Formula; Space group; System; Method; Mean outward shift of the defect site's first shell of neighbours [Å]; Largest shift of a host atom [Å]
In6P2As3Sb; P2/m; neutral As vacancy (site 1 of 2), 24-atom cell; r2SCAN; 0.099; 0.126
Ti₄Nb₃Pd; Pmmm; neutral antisite Ti on the Nb sublattice (8-fold site), 32-atom supercell; r2SCAN; 0.065; 0.185
Sr₃Cu₂Sn₇; P2/m; neutral missing Sr atom (next to 4 Cu and 10 Sn), 24-atom supercell; r2SCAN; -0.054; 0.605
Pd13Tl9; P-3m1; neutral Pd vacancy (site 3 of 4), 44-atom cell; r2SCAN; -0.027; 0.098
Sc₂FeAl₄Si₂; I4/mmm; neutral missing Sc atom, 36-atom supercell; r2SCAN; -0.035; 0.097
Zr₃Pt₂AuAl₃; P31m; neutral antisite Au on the Zr sublattice, 54-atom supercell; r2SCAN; -0.021; 0.104
Pb₂SnSeTe₂; P3m1; neutral antisite Se on the Te sublattice (next to 3 Pb and 3 Sn), 24-atom supercell; r2SCAN; -0.077; 0.234
Co4PtNi; P6/mmm; neutral Co-on-Pt antisite, 36-atom cell; r2SCAN; -0.037; 0.047
TiTa₂Mo₃; P4/mmm; neutral missing Ti atom, 24-atom supercell; r2SCAN; -0.058; 0.059
K2WCl4Br2; I4/m; neutral Cl vacancy, 36-atom cell; r2SCAN; 0.302; 0.920
PbPdO₂; Imma; neutral missing Pb atom, 32-atom supercell; r2SCAN; 0.071; 0.124
Ta2NbRu4Co5; Pm; neutral Ta vacancy (next to 6 Co and 6 Ru), 24-atom cell; r2SCAN; -0.093; 0.248
Mg₂Zn₄S₅Se; Cm; neutral antisite Zn on the Mg sublattice (site 2 of 2), 36-atom supercell; HSE06; -0.071; 0.072
LaFeCoB₂; I4̄m2; neutral antisite Fe on the Co sublattice, 25-atom supercell; r2SCAN; -0.014; 0.015
MgTi₄N₅; Immm; neutral antisite Ti on the Mg sublattice, 50-atom supercell; r2SCAN; -0.036; 0.053
SnGe₂Si₃N₈; Imm2; neutral missing N atom (next to 2 Ge and 2 Si), 28-atom supercell; r2SCAN; 0.026; 0.186
Pd₄Ga₃Ge; R3; neutral missing Pd atom (next to 5 Ga, 2 Ge and 6 Pd), 32-atom supercell; r2SCAN; -0.055; 0.147
ZnGa₃Al₁₂; P4/mmm; neutral antisite Al on the Ga sublattice (site 1 of 2), 32-atom supercell; r2SCAN; -0.007; 0.011
Pt5Se7Te3; P3m1; neutral Pt vacancy (site 1 of 5), 45-atom cell; r²SCAN+D3(BJ); 0.025; 0.171
V₁₂Ga₃Sn; Pmmm; neutral missing Ga atom (site 1 of 2), 32-atom supercell; r2SCAN; -0.058; 0.147
YPt₂Zn; P4/mmm; neutral missing Zn atom, 32-atom supercell; PBEsol; 0.037; 0.260
Sb3Se4; R-3m; neutral Se vacancy (6-fold site), 49-atom cell; r²SCAN+D3(BJ); -0.495; 2.577
Sr₂MgPt₄Ga₃; P4̄m2; neutral antisite Pt on the Ga sublattice (8-fold site), 40-atom supercell; r2SCAN; 0.015; 0.156
BaYCuNiO5; P4mm; neutral Y vacancy, 36-atom cell; r2SCAN; 0.189; 0.227